First-principles data

At the ωB97X-D3(BJ) level, gaseous SnMe(NMe2) (name: (dimethylamido)(methyl)tin) shows a Hirshfeld charge on the Sn atom of 0.32 e, a Hirshfeld charge on the methyl ligand of -0.17 e and a Hirshfeld charge on the dimethylamido ligand of -0.15 e.
According to ωB97X-D3(BJ), gaseous SnO2⁻ (doublet, anion of: tin dioxide) has a Hirshfeld charge on the Sn atom of 0.21 e, a Hirshfeld charge on each O atom of -0.60 e, a Hirshfeld spin population on the Sn atom of 0.37 and a Hirshfeld spin population on each O atom of 0.32.
According to ωB97X-D3(BJ), gaseous Sn(NMe2) (name: (dimethylamido)tin) has a Hirshfeld charge on the Sn atom of 0.17 e, a Hirshfeld charge on the dimethylamido ligand of -0.17 e, a Hirshfeld spin population on the Sn atom of 0.92 and a Hirshfeld spin population on the dimethylamido ligand of 0.08.
At the ωB97X-D3(BJ) level, gaseous Sn(OMe)4⁺ (doublet, cation of: tetramethoxotin) shows a Hirshfeld charge on the Sn atom of 0.90 e, a least positive Hirshfeld charge on one methoxo ligand of -0.09 e, a most positive Hirshfeld charge on one methoxo ligand of 0.36 e, a Hirshfeld spin population on the Sn atom of 0.01, a lowest Hirshfeld spin population on one methoxo ligand of 0.01 and a highest Hirshfeld spin population on one methoxo ligand of 0.97.
At the ωB97X-D3(BJ) level, gaseous SnCl4 (name: tin tetrachloride) shows a Hirshfeld charge on the Sn atom of 0.56 e and a Hirshfeld charge on each Cl atom of -0.14 e.
At the ωB97X-D3(BJ) level, gaseous SnMe2F⁺ (singlet, cation of: fluorodimethyltin) shows a Hirshfeld charge on the Sn atom of 0.99 e, a Hirshfeld charge on each methyl ligand of 0.13 e and a Hirshfeld charge on the F atom of -0.24 e.
At the ωB97X-D3(BJ) level, gaseous SnHBr2 (name: dibromohydridotin) shows a Hirshfeld charge on the Sn atom of 0.39 e, a Hirshfeld charge on the H atom of -0.05 e, a Hirshfeld charge on each Br atom of -0.17 e, a Hirshfeld spin population on the Sn atom of 0.63, a Hirshfeld spin population on the H atom of 0.13 and a Hirshfeld spin population on each Br atom of 0.12.
According to ωB97X-D3(BJ), gaseous Sn(iPr)(NMe2) (name: (dimethylamido)(isopropyl)tin) has a Hirshfeld charge on the Sn atom of 0.30 e, a Hirshfeld charge on the isopropyl ligand of -0.15 e and a Hirshfeld charge on the dimethylamido ligand of -0.15 e.